hexagonal ScCo<sub>3</sub>Si<sub>2</sub> (P6/mmm, No. 191)
functional: r²SCAN
mean surface energy of the equilibrium shape: 2.35 J/m²
share of the equilibrium shape on its main form of face: 36 %
flatness of the equilibrium shape: 1
elongation of the equilibrium shape: 1.08
sphericity of the equilibrium shape: 0.96
formation energy of a 5 nm particle: -0.337 eV per atom

Ag4SiO4 (P42/n), (221) surface
functional: r²SCAN
surface energy: 0.6 J/m²

Sc5O7 (C2/m), (20-1) surface
functional: r²SCAN+rVV10
work function: 3.1 eV

tetragonal Mo<sub>20</sub>B<sub>11</sub>Cl (P422, No. 89), nonmagnetic calculation
functional: r²SCAN
energy of formation: -0.2 eV per atom

LiZnSb (F-43m)
functional: r²SCAN
volume: 21 Å³ per atom

rhombohedral Ti<sub>16</sub>C<sub>5</sub>N<sub>3</sub> (R-3m, No. 166)
functional: r²SCAN
bulk modulus: 148 GPa

trigonal Ga<sub>4</sub>Al<sub>2</sub>O<sub>9</sub> (P-3c1, No. 165)
functional: HISS
theoretical band gap by HISS: 6.76 eV
theoretical excess of the least direct gap over the band gap by HISS: 0.14 eV

hexagonal Rh<sub>2</sub>BiSb (P-6m2, No. 187)
functional: r²SCAN+rVV10
theoretical band gap: 0.0 eV

monoclinic Ni<sub>7</sub>Si<sub>3</sub> (C2/m, No. 12), B<sub>i</sub> center
functional: r²SCAN
volume that one added B atom takes up: 9.7 Å³
change of the cell's net moment with one B atom added: 0.00 μB

trigonal CaMn<sub>2</sub>F<sub>6</sub> (P-31m, No. 162)
functional: r²SCAN+rVV10
volume: 14 Å³ per atom

trigonal ErAl<sub>2</sub>Si<sub>2</sub> (P-3m1, No. 164)
functional: GGA-PBEsol
volume: 19 Å³ per atom

hexagonal CsTbS<sub>2</sub> (P6<sub>3</sub>/mmc, No. 194)
functional: r²SCAN
volume: 29 Å³ per atom